ordered BeIr2Ga0.5Al0.5 (space group R-3m, no. 166), -1.6% biaxial strain parallel to (0001); LAK; density of states within about 0.2 eV of the Fermi level 0.215 states/eV per atom